compound  space group  method  calculated min. direct gap [eV]
NaGaSi  P6_3/mmc, hexagonal  HISS  0.996